Crystal  Space group  Method  Result
WRu2Be  Fm-3m  r²SCAN  reflectance (λ = 450 nm) 61 %; reflectance (λ = 550 nm) 59 %; reflectance (λ = 633 nm) 55 %; reflectance (λ = 650 nm) 55 %
LaZr4N6  Cmcm  r²SCAN  unscreened Drude plasma frequency ħω_p 2.79 eV; minimum Drude plasma frequency over polarization directions 1.35 eV; lowest plasmon energy 1.40 eV; interband absorption edge 0.62 eV; width of the transparency window above the plasmon 0.05 eV; solar absorptance α_s (opaque) 66 %